DFT results

| Formula | Symmetry | System | Functional | Result | experimental value |
|---|---|---|---|---|---|
| Ge2Sb2Te5 | Cm | -2% biaxial strain in the (001) plane | PBE | longest distance from Sb to its first shell of neighbours 3.324 Å; strain normal to the (001) plane 0.888 % | - |
| ordered Ta0.5Nb0.5N | P3m1, #156 | - | PET-MAD-S 1.6 (machine-learned potential) | energy of formation -0.93 eV per atom | - |
| Co6PtNi | P-6m2, #187 | +2% uniaxial strain along [11-20], other dimensions held | WC | density of states within about 0.2 eV of the Fermi level 0.694 states/eV per atom; spin polarisation near the Fermi level -49.89 %; largest spin moment on one atom 1.753 μB | - |
| wurtzite aluminium antimonide | - | - | GW (G₀W₀@PBE) | calculated smallest direct gap 1.733 eV | AlSb (phase not stated): smallest direct gap = 2.2 eV (77 K) |